DFT results

Task: estimate the PBE result for orthorhombic cadmium mercury sulfide (CdHg4S5) (F222, no. 22).
Answer: volume 26.8 Å3/atom